Calculated properties

According to G0W0@ωB97X-D3(BJ)//ωB97X-D3(BJ), gaseous TiEtCl (name: chloro(ethyl)titanium) (remark: not checked against measurements) has a binding energy of occupied level 1 (counted from the highest, with levels of like energy grouped) of 7.2 eV, a binding energy of occupied level 2 (counted from the highest, with levels of like energy grouped) of 8.0 eV, a binding energy of occupied level 3 (counted from the highest, with levels of like energy grouped) of 9.0 eV, a binding energy of occupied level 4 (counted from the highest, with levels of like energy grouped) of 11.1 eV, a binding energy of occupied level 5 (counted from the highest, with levels of like energy grouped) of 11.8 eV and a binding energy of occupied level 6 (counted from the highest, with levels of like energy grouped) of 11.8 eV.
According to G0W0@ωB97X-D3(BJ)//ωB97X-D3(BJ), gaseous CoCl2(OH) (name: dichloro(hydroxo)cobalt) (remark: not checked against measurements) has a binding energy of occupied level 1 (counted from the highest, with levels of like energy grouped) of 11.4 eV, a binding energy of occupied level 2 (counted from the highest, with levels of like energy grouped) of 11.5 eV, a binding energy of occupied level 3 (counted from the highest, with levels of like energy grouped) of 11.8 eV, a binding energy of occupied level 4 (counted from the highest, with levels of like energy grouped) of 12.0 eV, a binding energy of occupied level 5 (counted from the highest, with levels of like energy grouped) of 12.1 eV and a binding energy of occupied level 6 (counted from the highest, with levels of like energy grouped) of 12.3 eV.
At the G0W0@ωB97X-D3(BJ)//ωB97X-D3(BJ) level, gaseous Mo(OMe)4 (name: tetramethoxomolybdenum) (remark: not checked against measurements; a ground state's spin is unsure) shows a binding energy of occupied level 1 (counted from the highest, with levels of like energy grouped) of 6.7 eV, a binding energy of occupied level 2 (counted from the highest, with levels of like energy grouped) of 10.2 eV, a binding energy of occupied level 3 (counted from the highest, with levels of like energy grouped) of 10.5 eV, a binding energy of occupied level 4 (counted from the highest, with levels of like energy grouped) of 10.8 eV, a binding energy of occupied level 5 (counted from the highest, with levels of like energy grouped) of 11.6 eV and a binding energy of occupied level 6 (counted from the highest, with levels of like energy grouped) of 12.1 eV.
At the G0W0@ωB97X-D3(BJ)//ωB97X-D3(BJ) level, gaseous ZrCp(NMe2)3 (name: (cyclopentadienyl)tris(dimethylamido)zirconium) (remark: not checked against measurements) shows a binding energy of occupied level 1 (counted from the highest, with levels of like energy grouped) of 7.3 eV, a binding energy of occupied level 2 (counted from the highest, with levels of like energy grouped) of 7.9 eV, a binding energy of occupied level 3 (counted from the highest, with levels of like energy grouped) of 8.1 eV, a binding energy of occupied level 4 (counted from the highest, with levels of like energy grouped) of 8.9 eV, a binding energy of occupied level 5 (counted from the highest, with levels of like energy grouped) of 10.5 eV and a binding energy of occupied level 6 (counted from the highest, with levels of like energy grouped) of 10.9 eV.
At the G0W0@ωB97X-D3(BJ)//ωB97X-D3(BJ) level, gaseous ZrEt (name: ethylzirconium) (remark: not checked against measurements; a ground state's spin is unsure) shows a binding energy of occupied level 1 (counted from the highest, with levels of like energy grouped) of 5.9 eV, a binding energy of occupied level 2 (counted from the highest, with levels of like energy grouped) of 6.5 eV, a binding energy of occupied level 3 (counted from the highest, with levels of like energy grouped) of 6.9 eV, a binding energy of occupied level 4 (counted from the highest, with levels of like energy grouped) of 9.4 eV, a binding energy of occupied level 5 (counted from the highest, with levels of like energy grouped) of 12.6 eV and a binding energy of occupied level 6 (counted from the highest, with levels of like energy grouped) of 13.1 eV.
At the G0W0@ωB97X-D3(BJ)//ωB97X-D3(BJ) level, gaseous Pd(NH2)(acac) (name: (acetylacetonato)(amido)palladium) (remark: not checked against measurements) shows a binding energy of occupied level 1 (counted from the highest, with levels of like energy grouped) of 8.6 eV, a binding energy of occupied level 2 (counted from the highest, with levels of like energy grouped) of 8.6 eV, a binding energy of occupied level 3 (counted from the highest, with levels of like energy grouped) of 9.0 eV, a binding energy of occupied level 4 (counted from the highest, with levels of like energy grouped) of 9.7 eV, a binding energy of occupied level 5 (counted from the highest, with levels of like energy grouped) of 10.1 eV and a binding energy of occupied level 6 (counted from the highest, with levels of like energy grouped) of 10.8 eV.
According to G0W0@ωB97X-D3(BJ)//ωB97X-D3(BJ), gaseous TeCl(SH) (name: chloro(sulfanyl)tellurium) has a binding energy of occupied level 1 (counted from the highest, with levels of like energy grouped) of 8.7 eV.
According to G0W0@ωB97X-D3(BJ)//ωB97X-D3(BJ), gaseous InMe(dmp) (name: (3-dimethylaminopropyl)(methyl)indium) (remark: not checked against measurements) has a binding energy of occupied level 1 (counted from the highest, with levels of like energy grouped) of 6.0 eV, a binding energy of occupied level 2 (counted from the highest, with levels of like energy grouped) of 8.1 eV, a binding energy of occupied level 3 (counted from the highest, with levels of like energy grouped) of 8.5 eV, a binding energy of occupied level 4 (counted from the highest, with levels of like energy grouped) of 9.4 eV, a binding energy of occupied level 5 (counted from the highest, with levels of like energy grouped) of 9.6 eV and a binding energy of occupied level 6 (counted from the highest, with levels of like energy grouped) of 11.5 eV.
According to G0W0@ωB97X-D3(BJ)//ωB97X-D3(BJ), gaseous RuCp(SiH3)(CO)2 (name: dicarbonyl(cyclopentadienyl)(silyl)ruthenium) (remark: not checked against measurements) has a binding energy of occupied level 1 (counted from the highest, with levels of like energy grouped) of 8.4 eV, a binding energy of occupied level 2 (counted from the highest, with levels of like energy grouped) of 9.0 eV, a binding energy of occupied level 3 (counted from the highest, with levels of like energy grouped) of 9.5 eV, a binding energy of occupied level 4 (counted from the highest, with levels of like energy grouped) of 9.7 eV, a binding energy of occupied level 5 (counted from the highest, with levels of like energy grouped) of 10.2 eV and a binding energy of occupied level 6 (counted from the highest, with levels of like energy grouped) of 10.9 eV.
According to G0W0@ωB97X-D3(BJ)//ωB97X-D3(BJ), gaseous Sb4 (name: tetraantimony) has a binding energy of occupied level 1 (counted from the highest, with levels of like energy grouped) of 8.0 eV.
According to G0W0@ωB97X-D3(BJ)//ωB97X-D3(BJ), gaseous TiEt4 (name: tetraethyltitanium) (remark: not checked against measurements) has a binding energy of occupied level 1 (counted from the highest, with levels of like energy grouped) of 8.9 eV, a binding energy of occupied level 2 (counted from the highest, with levels of like energy grouped) of 9.3 eV, a binding energy of occupied level 3 (counted from the highest, with levels of like energy grouped) of 12.3 eV, a binding energy of occupied level 4 (counted from the highest, with levels of like energy grouped) of 12.5 eV, a binding energy of occupied level 5 (counted from the highest, with levels of like energy grouped) of 12.7 eV and a binding energy of occupied level 6 (counted from the highest, with levels of like energy grouped) of 12.9 eV.
According to G0W0@ωB97X-D3(BJ)//ωB97X-D3(BJ), gaseous Zr(OMe)4(OH2) (name: aquatetramethoxozirconium) (remark: not checked against measurements) has a binding energy of occupied level 1 (counted from the highest, with levels of like energy grouped) of 9.9 eV, a binding energy of occupied level 2 (counted from the highest, with levels of like energy grouped) of 10.2 eV, a binding energy of occupied level 3 (counted from the highest, with levels of like energy grouped) of 10.6 eV, a binding energy of occupied level 4 (counted from the highest, with levels of like energy grouped) of 10.9 eV, a binding energy of occupied level 5 (counted from the highest, with levels of like energy grouped) of 13.2 eV and a binding energy of occupied level 6 (counted from the highest, with levels of like energy grouped) of 14.6 eV.
According to G0W0@ωB97X-D3(BJ)//ωB97X-D3(BJ), gaseous Ga(CH2tBu)Cl2 (name: dichloro(neopentyl)gallium) has a binding energy of occupied level 1 (counted from the highest, with levels of like energy grouped) of 10.6 eV.
According to G0W0@ωB97X-D3(BJ)//ωB97X-D3(BJ), gaseous CF3CF=CHF (name: (Z)-1,2,3,3,3-pentafluoropropene) has a binding energy of occupied level 1 (counted from the highest, with levels of like energy grouped) of 11.1 eV, a binding energy of occupied level 2 (counted from the highest, with levels of like energy grouped) of 14.4 eV, a binding energy of occupied level 3 (counted from the highest, with levels of like energy grouped) of 15.5 eV, a binding energy of occupied level 4 (counted from the highest, with levels of like energy grouped) of 15.8 eV, a binding energy of occupied level 5 (counted from the highest, with levels of like energy grouped) of 16.3 eV and a binding energy of occupied level 6 (counted from the highest, with levels of like energy grouped) of 16.9 eV.
According to G0W0@ωB97X-D3(BJ)//ωB97X-D3(BJ), gaseous WO2Me (name: methyldioxotungsten) (remark: not checked against measurements) has a binding energy of occupied level 1 (counted from the highest, with levels of like energy grouped) of 9.1 eV, a binding energy of occupied level 2 (counted from the highest, with levels of like energy grouped) of 11.3 eV, a binding energy of occupied level 3 (counted from the highest, with levels of like energy grouped) of 11.5 eV, a binding energy of occupied level 4 (counted from the highest, with levels of like energy grouped) of 12.6 eV, a binding energy of occupied level 5 (counted from the highest, with levels of like energy grouped) of 12.9 eV and a binding energy of occupied level 6 (counted from the highest, with levels of like energy grouped) of 13.2 eV.
According to G0W0@ωB97X-D3(BJ)//ωB97X-D3(BJ), gaseous BMe2F (name: fluorodimethylborane) has a binding energy of occupied level 1 (counted from the highest, with levels of like energy grouped) of 11.5 eV, a binding energy of occupied level 2 (counted from the highest, with levels of like energy grouped) of 13.8 eV, a binding energy of occupied level 3 (counted from the highest, with levels of like energy grouped) of 14.1 eV, a binding energy of occupied level 4 (counted from the highest, with levels of like energy grouped) of 14.4 eV, a binding energy of occupied level 5 (counted from the highest, with levels of like energy grouped) of 15.2 eV and a binding energy of occupied level 6 (counted from the highest, with levels of like energy grouped) of 16.2 eV.
At the G0W0@ωB97X-D3(BJ)//ωB97X-D3(BJ) level, gaseous Ti(NH2)2 (name: diamidotitanium) (remark: not checked against measurements) shows a binding energy of occupied level 1 (counted from the highest, with levels of like energy grouped) of 6.4 eV, a binding energy of occupied level 2 (counted from the highest, with levels of like energy grouped) of 7.4 eV, a binding energy of occupied level 3 (counted from the highest, with levels of like energy grouped) of 9.1 eV, a binding energy of occupied level 4 (counted from the highest, with levels of like energy grouped) of 9.4 eV, a binding energy of occupied level 5 (counted from the highest, with levels of like energy grouped) of 12.0 eV and a binding energy of occupied level 6 (counted from the highest, with levels of like energy grouped) of 12.8 eV.
According to G0W0@ωB97X-D3(BJ)//ωB97X-D3(BJ), gaseous Ta(OMe)5 (name: pentamethoxotantalum) (remark: not checked against measurements) has a binding energy of occupied level 1 (counted from the highest, with levels of like energy grouped) of 10.1 eV, a binding energy of occupied level 2 (counted from the highest, with levels of like energy grouped) of 10.4 eV, a binding energy of occupied level 3 (counted from the highest, with levels of like energy grouped) of 10.6 eV, a binding energy of occupied level 4 (counted from the highest, with levels of like energy grouped) of 11.0 eV, a binding energy of occupied level 5 (counted from the highest, with levels of like energy grouped) of 11.5 eV and a binding energy of occupied level 6 (counted from the highest, with levels of like energy grouped) of 11.7 eV.
According to G0W0@ωB97X-D3(BJ)//ωB97X-D3(BJ), gaseous GaPhCl2 (name: dichloro(phenyl)gallium) has a binding energy of occupied level 1 (counted from the highest, with levels of like energy grouped) of 9.7 eV.
At the G0W0@ωB97X-D3(BJ)//ωB97X-D3(BJ) level, gaseous NiI2 (name: nickel diiodide) (remark: not checked against measurements) shows a binding energy of occupied level 1 (counted from the highest, with levels of like energy grouped) of 10.0 eV, a binding energy of occupied level 2 (counted from the highest, with levels of like energy grouped) of 10.1 eV, a binding energy of occupied level 3 (counted from the highest, with levels of like energy grouped) of 10.2 eV, a binding energy of occupied level 4 (counted from the highest, with levels of like energy grouped) of 10.5 eV, a binding energy of occupied level 5 (counted from the highest, with levels of like energy grouped) of 11.0 eV and a binding energy of occupied level 6 (counted from the highest, with levels of like energy grouped) of 11.4 eV.
At the G0W0@ωB97X-D3(BJ)//ωB97X-D3(BJ) level, gaseous BMe(NH2) (name: amido(methyl)boron) (remark: not checked against measurements) shows a binding energy of occupied level 1 (counted from the highest, with levels of like energy grouped) of 7.6 eV, a binding energy of occupied level 2 (counted from the highest, with levels of like energy grouped) of 11.2 eV, a binding energy of occupied level 3 (counted from the highest, with levels of like energy grouped) of 12.7 eV, a binding energy of occupied level 4 (counted from the highest, with levels of like energy grouped) of 13.0 eV, a binding energy of occupied level 5 (counted from the highest, with levels of like energy grouped) of 14.2 eV and a binding energy of occupied level 6 (counted from the highest, with levels of like energy grouped) of 14.4 eV.
At the G0W0@ωB97X-D3(BJ)//ωB97X-D3(BJ) level, gaseous SeI2 (name: selenium diiodide) shows a binding energy of occupied level 1 (counted from the highest, with levels of like energy grouped) of 8.6 eV, a binding energy of occupied level 2 (counted from the highest, with levels of like energy grouped) of 9.8 eV, a binding energy of occupied level 3 (counted from the highest, with levels of like energy grouped) of 10.3 eV, a binding energy of occupied level 4 (counted from the highest, with levels of like energy grouped) of 11.7 eV, a binding energy of occupied level 5 (counted from the highest, with levels of like energy grouped) of 12.4 eV and a binding energy of occupied level 6 (counted from the highest, with levels of like energy grouped) of 13.1 eV.
At the G0W0@ωB97X-D3(BJ)//ωB97X-D3(BJ) level, gaseous Al(NEt2)2 (name: bis(diethylamido)aluminium) (remark: not checked against measurements) shows a binding energy of occupied level 1 (counted from the highest, with levels of like energy grouped) of 7.2 eV, a binding energy of occupied level 2 (counted from the highest, with levels of like energy grouped) of 8.0 eV, a binding energy of occupied level 3 (counted from the highest, with levels of like energy grouped) of 8.2 eV, a binding energy of occupied level 4 (counted from the highest, with levels of like energy grouped) of 8.5 eV, a binding energy of occupied level 5 (counted from the highest, with levels of like energy grouped) of 10.9 eV and a binding energy of occupied level 6 (counted from the highest, with levels of like energy grouped) of 11.1 eV.
According to G0W0@ωB97X-D3(BJ)//ωB97X-D3(BJ), gaseous MoOCl2 (name: dichlorooxomolybdenum) (remark: not checked against measurements) has a binding energy of occupied level 1 (counted from the highest, with levels of like energy grouped) of 9.6 eV, a binding energy of occupied level 2 (counted from the highest, with levels of like energy grouped) of 10.1 eV, a binding energy of occupied level 3 (counted from the highest, with levels of like energy grouped) of 12.1 eV, a binding energy of occupied level 4 (counted from the highest, with levels of like energy grouped) of 12.4 eV, a binding energy of occupied level 5 (counted from the highest, with levels of like energy grouped) of 12.5 eV and a binding energy of occupied level 6 (counted from the highest, with levels of like energy grouped) of 12.7 eV.
According to G0W0@ωB97X-D3(BJ)//ωB97X-D3(BJ), gaseous HfEt(NMe2) (name: (dimethylamido)(ethyl)hafnium) (remark: not checked against measurements; the spin-orbit correction may lower a closed shell slightly too much) has a binding energy of occupied level 1 (counted from the highest, with levels of like energy grouped) of 6.1 eV, a binding energy of occupied level 2 (counted from the highest, with levels of like energy grouped) of 8.8 eV, a binding energy of occupied level 3 (counted from the highest, with levels of like energy grouped) of 9.2 eV, a binding energy of occupied level 4 (counted from the highest, with levels of like energy grouped) of 11.6 eV, a binding energy of occupied level 5 (counted from the highest, with levels of like energy grouped) of 12.3 eV and a binding energy of occupied level 6 (counted from the highest, with levels of like energy grouped) of 12.8 eV.
At the G0W0@ωB97X-D3(BJ)//ωB97X-D3(BJ) level, gaseous SiMe2F2 (name: difluorodimethylsilane) shows a binding energy of occupied level 1 (counted from the highest, with levels of like energy grouped) of 11.7 eV, a binding energy of occupied level 2 (counted from the highest, with levels of like energy grouped) of 13.7 eV, a binding energy of occupied level 3 (counted from the highest, with levels of like energy grouped) of 14.4 eV, a binding energy of occupied level 4 (counted from the highest, with levels of like energy grouped) of 14.5 eV, a binding energy of occupied level 5 (counted from the highest, with levels of like energy grouped) of 14.7 eV and a binding energy of occupied level 6 (counted from the highest, with levels of like energy grouped) of 15.1 eV.
According to G0W0@ωB97X-D3(BJ)//ωB97X-D3(BJ), gaseous P(CF3)3 (name: tris(trifluoromethyl)phosphine) has a binding energy of occupied level 1 (counted from the highest, with levels of like energy grouped) of 11.8 eV, a binding energy of occupied level 2 (counted from the highest, with levels of like energy grouped) of 13.6 eV, a binding energy of occupied level 3 (counted from the highest, with levels of like energy grouped) of 16.0 eV, a binding energy of occupied level 4 (counted from the highest, with levels of like energy grouped) of 16.3 eV, a binding energy of occupied level 5 (counted from the highest, with levels of like energy grouped) of 16.7 eV and a binding energy of occupied level 6 (counted from the highest, with levels of like energy grouped) of 17.5 eV.
According to G0W0@ωB97X-D3(BJ)//ωB97X-D3(BJ), gaseous IrBr(CO)2 (name: bromodicarbonyliridium) (remark: not checked against measurements) has a binding energy of occupied level 1 (counted from the highest, with levels of like energy grouped) of 9.4 eV, a binding energy of occupied level 2 (counted from the highest, with levels of like energy grouped) of 9.8 eV, a binding energy of occupied level 3 (counted from the highest, with levels of like energy grouped) of 10.4 eV, a binding energy of occupied level 4 (counted from the highest, with levels of like energy grouped) of 10.8 eV, a binding energy of occupied level 5 (counted from the highest, with levels of like energy grouped) of 11.1 eV and a binding energy of occupied level 6 (counted from the highest, with levels of like energy grouped) of 11.7 eV.
According to G0W0@ωB97X-D3(BJ)//ωB97X-D3(BJ), gaseous BF(OH)2 (name: fluorodihydroxyborane) has a binding energy of occupied level 1 (counted from the highest, with levels of like energy grouped) of 12.9 eV, a binding energy of occupied level 2 (counted from the highest, with levels of like energy grouped) of 14.2 eV, a binding energy of occupied level 3 (counted from the highest, with levels of like energy grouped) of 14.3 eV, a binding energy of occupied level 4 (counted from the highest, with levels of like energy grouped) of 14.5 eV, a binding energy of occupied level 5 (counted from the highest, with levels of like energy grouped) of 16.1 eV and a binding energy of occupied level 6 (counted from the highest, with levels of like energy grouped) of 16.8 eV.
According to G0W0@ωB97X-D3(BJ)//ωB97X-D3(BJ), gaseous InF (name: indium monofluoride) has a binding energy of occupied level 1 (counted from the highest, with levels of like energy grouped) of 10.0 eV.
According to G0W0@ωB97X-D3(BJ)//ωB97X-D3(BJ), gaseous SeO (name: selenium monoxide) (remark: not checked against measurements) has a binding energy of occupied level 1 (counted from the highest, with levels of like energy grouped) of 10.1 eV, a binding energy of occupied level 2 (counted from the highest, with levels of like energy grouped) of 12.6 eV, a binding energy of occupied level 3 (counted from the highest, with levels of like energy grouped) of 13.9 eV, a binding energy of occupied level 4 (counted from the highest, with levels of like energy grouped) of 14.5 eV, a binding energy of occupied level 5 (counted from the highest, with levels of like energy grouped) of 14.8 eV and a binding energy of occupied level 6 (counted from the highest, with levels of like energy grouped) of 20.1 eV.
According to G0W0@ωB97X-D3(BJ)//ωB97X-D3(BJ), gaseous SF2 (name: sulfur difluoride) has a binding energy of occupied level 1 (counted from the highest, with levels of like energy grouped) of 10.2 eV, a binding energy of occupied level 2 (counted from the highest, with levels of like energy grouped) of 15.4 eV, a binding energy of occupied level 3 (counted from the highest, with levels of like energy grouped) of 16.1 eV, a binding energy of occupied level 4 (counted from the highest, with levels of like energy grouped) of 16.7 eV, a binding energy of occupied level 5 (counted from the highest, with levels of like energy grouped) of 17.9 eV and a binding energy of occupied level 6 (counted from the highest, with levels of like energy grouped) of 18.3 eV.